Computed values

[DD-PBE0 on HSE06 geometries] cubic GaAs, vanadium substitutional on gallium, charge -1, spin 3/2, about C3v symmetry, nucleus: As with 4 Ga at 2.44 to 2.45 Å, 6.31 Å from the atom with the most spin, mean of 3 alike (remark: the isotropic part lacks core polarization): isotropic part of the ⁷⁵As hyperfine interaction = 24.4 MHz, ⁷⁵As anisotropic hyperfine constant b (A∥ = a + 2b) = 1.01 MHz